First-principles data

compound, space group, system, functional, result
Sc5Ga2Sn, Fmmm, "neutral Sc-on-Ga antisite, 32-atom cell", r2SCAN meta-GGA, density of states within about 0.4 eV of the Fermi level 1.011 states/eV per atom
trigonal LiSr3Ru2O9 (lithium strontium ruthenium oxide), P-3, "neutral interstitial hydrogen atom (H(i)), 45-atom host supercell", r²SCAN+SOC, density of states within about 0.4 eV of the Fermi level 0.551 states/eV per atom
monoclinic SrAgBiSe3 (strontium silver bismuth selenide), P21/m, "tin-on-bismuth substitution (Sn(Bi)), site fraction 1/4", r2SCAN meta-GGA, net spin moment of the cell 0.926 μB; largest spin moment on one atom 0.178 μB
monoclinic ordered GeS0.375Te0.625, Pm, "selenium-on-tellurium substitution (Se(Te)) (site 1 of 5), site fraction 1/10", GGA-PBEsol, lattice constant a 4.162 Å; lattice constant b 4.014 Å; lattice constant c 22.69 Å; mean distance from the doped site to its 6 nearest neighbours 2.880 Å; change in volume per atom -1.213 %